Simulation summary

r2SCAN+SOC run on AlIn2N3 [Cmc21, orthorhombic] finished: intrinsic a-axis conductivity per unit relaxation time (σ_a/τ) at T = 900 K = 0.0022 ×10¹⁸ per Ω m s, undoped electrical conductivity over relaxation time along the b axis at 900 K = 0.0022 ×10¹⁸ per Ω m s, intrinsic σ/τ along c at 900 K = 0.0021 ×10¹⁸ per Ω m s